First-principles data

Crystal	Space group	Method	Result
Co-Ni-Al compound CoNi2Al2	R-3m, no. 166	MACE-MPA-0 (machine-learned potential)	isotropic shear modulus μ (Hill approximation) 65.24 GPa; aggregate Young's modulus Y (VRH) 171.4 GPa; second-order elastic constant C11 247.6 GPa; second-order elastic constant C12 105.3 GPa; second-order elastic constant C13 84.65 GPa; second-order elastic constant C33 340.8 GPa
Mg-Y compound Mg2Y	I41/amd, no. 141	MEAM (force field)	isotropic shear modulus μ (Hill approximation) 17.59 GPa; aggregate Young's modulus Y (VRH) 46.15 GPa; second-order elastic constant C11 53.17 GPa; second-order elastic constant C12 36.08 GPa; second-order elastic constant C13 33.26 GPa; second-order elastic constant C33 56.68 GPa
BeCdGe2As4	I-4	PET-MAD-S 1.6 (machine-learned potential)	isotropic shear modulus μ (Hill approximation) 37.01 GPa; aggregate Young's modulus Y (VRH) 93.41 GPa; Γ-point frequency of the computational cell's topmost phonon branch 480.6 cm-1; formation energy referenced to the I-42d phases of CdGeAs2 and BeGeAs2 32.31 meV atom⁻¹; Voigt-Reuss-Hill Poisson ratio ν_VRH 0.262; longitudinal wave velocity of the polycrystalline aggregate 4.688 km/s
Ba2H2Te	I4/mmm, no. 139	PET-MAD-S 1.6+D3(BJ) (machine-learned potential)	isotropic shear modulus μ (Hill approximation) 22.33 GPa; aggregate Young's modulus Y (VRH) 54.95 GPa; Voigt-Reuss-Hill Poisson ratio ν_VRH 0.230; longitudinal wave velocity of the polycrystalline aggregate 3.531 km/s; polycrystalline transverse sound velocity 2.090 km/s; ΘD (elastic) 231.9 K
CaCu2Ge6Pd4Sr3	Cm, no. 8	PET-OMat-S (machine-learned potential)	isotropic shear modulus μ (Hill approximation) 26.09 GPa; aggregate Young's modulus Y (VRH) 68.83 GPa; Γ-point frequency of the computational cell's topmost phonon branch 220.8 cm-1; formation energy referenced to the Amm2 phases of Ca2Pd2CuGe3 and Sr2Pd2CuGe3 0.056 meV atom⁻¹; Voigt-Reuss-Hill Poisson ratio ν_VRH 0.319; longitudinal wave velocity of the polycrystalline aggregate 3.929 km/s
barium lutetium oxide BaLu2O4	Fd-3m, no. 227	PBEsol	isotropic shear modulus μ (Hill approximation) 34.40 GPa; aggregate Young's modulus Y (VRH) 94.13 GPa; second-order elastic constant C11 145.7 GPa; second-order elastic constant C12 105.8 GPa
Cd4O2SeS	I-4	MACE-MPA-0 (machine-learned potential)	isotropic shear modulus μ (Hill approximation) 17.31 GPa; aggregate Young's modulus Y (VRH) 47.85 GPa; Γ-point frequency of the computational cell's topmost phonon branch 399.2 cm-1; formation energy referenced to the I-42d phases of Cd2OS and Cd2OSe 1.603 meV atom⁻¹; Voigt-Reuss-Hill Poisson ratio ν_VRH 0.382; longitudinal wave velocity of the polycrystalline aggregate 3.993 km/s
AsC2Cr4Ge	P-6m2, no. 187	PET-OMat-S (machine-learned potential)	isotropic shear modulus μ (Hill approximation) 76.64 GPa; aggregate Young's modulus Y (VRH) 200.6 GPa; second-order elastic constant C11 256.5 GPa; second-order elastic constant C12 123.7 GPa; second-order elastic constant C13 134.2 GPa; second-order elastic constant C33 275.8 GPa